formula & symmetry & system & functional & remark & substitution energy [eV] \\
\hline
orthorhombic Al1 Ga1 N3 Sc1 & #36 & substitutional Mg on the Sc site, 1/4 substitution & r²SCAN+D3(BJ)-ATM & - & 3.61 \\
orthorhombic Ca1 Ga1 Si1 Sr1 & #38 & substitutional Na on the Ca site, 1/7 substitution & PET-OMAD-S (machine-learned potential) & - & 0.99 \\
stannite Cu$_{2}$ZnSiTe$_{4}$ & - & substitutional Ru on the Zn site, 1/5 substitution & HSE06 hybrid DFT & doubtful: it includes the strain energy of another functional's geometry & 2.12 \\
NiAs-type SnCu & #194 & substitutional Fe on the Cu site, 1/16 substitution & MACE-MPA-0 (machine-learned potential) & - & 0.44 \\
TiPtO4 & I41md & N substituting for O (next to 2 Pt and 1 Ti), 1 in 24 & r²SCAN+D3(BJ)-ATM & - & 3.02 \\
monoclinic Ga7 P2 Sb5 & #8 & substitutional Si on the Ga site (site 1 of 7), 1/21 substitution & DFT-LDA & doubtful: it includes the strain energy of another functional's geometry & 0.95 \\
Nb3Te & Pm-3n & Br substituting for Te, 1 in 16 & rMS-RPBEl & doubtful: it includes the strain energy of another functional's geometry & 3.09 \\
monoclinic As2 Ba2 Ge1 & #14 & substitutional Sb on the As site (site 2 of 2), 1/16 substitution & HSE06 hybrid DFT & doubtful: it includes the strain energy of another functional's geometry & 0.38 \\
Ba3ScZr2O9 & P-3m1 & Sr substituting for Ba (site 2 of 2), 1 in 6 & HSE06 hybrid DFT & - & 0.23 \\
SC16 GaAs & Pa-3 & Bi substituting for Ga, 1 in 16 & DFT (PBEsol) & - & 1.08 \\
tetragonal Al1 Co1 Pt1 Ti1 & #119 & substitutional Hf on the Ti site, 1/8 substitution & PET-MAD-S 1.6 (machine-learned potential) & - & 0.16 \\
trigonal Al3 Ga5 S4 Se4 & #156 & substitutional P on the S site (site 1 of 4), 1/12 substitution & r²SCAN+D3(BJ) & - & 2.12 \\
cubic Te1 V3 & #223 & substitutional Se on the Te site, 1/8 substitution & r²SCAN+SOC & - & -0.30 \\
tetragonal Ba2 Mo1 O6 Ti1 & #139 & substitutional N on the O site, 1/18 substitution & optB88-vdW & doubtful: it includes the strain energy of another functional's geometry & 2.83 \\
eta-Ti$_{4}$Cu$_{2}$O & - & substitutional Ir on the Cu site, 1/8 substitution & r2SCAN meta-GGA & - & -1.51 \\
triclinic Al3 Ru5 Ta2 & #2 & substitutional Hg on the Al site (site 1 of 2), 1/9 substitution & PET-MAD-S 1.6 (machine-learned potential) & - & 3.23 \\
cubic Nb1 Ni3 Se4 & #215 & substitutional Cu on the Ni site, 1/12 substitution & r²SCAN+rVV10 & - & -0.11 \\
Nb$_{2}$AlC MAX phase & #194 & substitutional Cr on the Al site, 1/8 substitution & DFT (PBEsol) & doubtful & 2.23 \\
Y2Ru2O7 & Fd-3m & Sn substituting for Y, 1 in 8 & DFT-LDA & doubtful: the cells may be in different spin or electronic states, so their differences needn't come from the stated change & 5.49 \\
cubic niobium stannide & - & substitutional Hf on the Nb site, 1/24 substitution & r2SCAN meta-GGA & - & 0.07 \\
rhombohedral Mg4 Pd3 & #148 & substitutional Li on the Pd site, 1/12 substitution & PET-OMat-S (machine-learned potential) & - & 1.10 \\
hexagonal Fe1 P1 Ti1 & #189 & substitutional Se on the P site (next to 3 Fe and 6 Ti), 1/9 substitution & DFT (PBEsol) & - & 1.47 \\
gamma-Sr$_{2}$GeSe$_{4}$ & - & substitutional Cl on the Se site (3-fold site), 1/16 substitution & HSE06 hybrid DFT & - & -0.09 \\
Co2AlSi2 & P-3m1 & Ga substituting for Si, 1 in 18 & r2SCAN meta-GGA & - & 0.59 \\
tetragonal As2 Cu1 Ga3 Te2 & #115 & substitutional Bi on the As site, 1/8 substitution & r2SCAN meta-GGA & - & 1.10 \\
Cd2Hg2STe3 & Pmm2 & As substituting for Te (site 1 of 3), 1 in 12 & vdW-DF2 & doubtful: it includes the strain energy of another functional's geometry & 1.06 \\
MgZnS2 & Pmn21 & Cd substituting for Zn, 1 in 16 & HSE06 hybrid DFT & doubtful: it includes the strain energy of another functional's geometry & 0.40 \\
TiAl2 & I41/amd & W substituting for Ti, 1 in 8 & SCAN & doubtful: it includes the strain energy of another functional's geometry & 1.44 \\
trigonal C1 Ga6 Ti10 & #162 & substitutional Zn on the Ga site, 1/18 substitution & r²SCAN+SOC & doubtful: it includes the strain energy of another functional's geometry & 1.06 \\
tetragonal La1 P2 Pd4 & #136 & substitutional Te on the P site, 1/8 substitution & PET-OMAD-S (machine-learned potential) & - & 0.76 \\
β-ZrSi & Cmcm & Ni substituting for Si, 1 in 12 & HSE06 hybrid DFT & - & 0.80 \\
Ba2TaNbO6 & Fm-3m & In substituting for Ta, 1 in 4 & optB88-vdW & doubtful: it includes the strain energy of another functional's geometry & 3.41 \\